{"formula": "isolated Rh(ads) at step B (triangular microfacet) of Pd(111)", "xc": "DFT (PBEsol)", "remark": "the adatom is metastable, as it's lower once it enters or rearranges the surface", "distance to the nearest Pd atom (at the step's foot) [Å]": 2.52, "Bader charge (at the step's foot) [e]": 0.10, "magnitude of its Hirshfeld spin moment (at the step's foot) [μB]": 0.94}